PBEsol on r2SCAN+rVV10 geometries gives a freestanding (100)-oriented ZrO2 thin film 6 cation layers thick, cut from the ferroelectric orthorhombic Pca2_1 phase (polar axis along c, 1×2 supercell, clean surfaces, 2 Al substituting for Zr in the second cation layer, 1 O vacancy, both per 51 Å² supercell) (remark: the same calculation in r2SCAN+rVV10 missed its lab check; the doped film is only metastable; includes the doped film's leaving its phase with the dopants in the middle) a dopant segregation energy referenced to the central layers of the film (negative values favour segregation) of 0.102 eV per Al.

r2SCAN on r2SCAN+rVV10 geometries predicts that a t-HfO2 (101) slab in vacuum (P42/nmc, 6 cation layers) (indexed on a 3.6 × 3.6 × 5.2 Å cell, 1×2 cell, bare, doped with 2 Al for Hf and 1 O vacancy per 89 Å² cell, dopants in the outermost cation layer) (remark: the same calculation in r2SCAN+rVV10 missed its lab check; the doped film is only metastable with the dopants in the middle) has a dopant segregation energy referenced to the central layers of the film (negative values favour segregation) of -0.617 eV per Al.